Simulation summary

When a pair made of a Sc-for-Hf substitution and a Si-for-Hf substitution in monoclinic HfO2 (charge -2, spin 1/2, about C1 symmetry, nucleus: Si with 3 O at 1.66 to 1.68 Å, part of the defect and with the most spin) is calculated with DD-PBE0 on HSE06 geometries, the spin-up minus spin-down electron count in the atom's Voronoi cell is 0.610 electrons.